Calculations on Ca in place of Zn at the 180° domain wall on (21-30) in wurtzite ZnO (an IDB* with a kink every 2½ cells, whose step moves those kinks, charge 0, one defect per 89 Å² of wall) with r2SCAN+rVV10 (remark: not checked against measurements) yield a barrier for the wall to step through the defect (easier direction) of 0.364 eV, a barrier for the wall to step through the defect (harder direction) of 0.370 eV, a highest overall climb for the wall to pass the defect (easier direction) of 0.611 eV, a highest overall climb for the wall to pass the defect (harder direction) of 0.663 eV and a barrier for the same area of wall without the defect of 0.491 eV.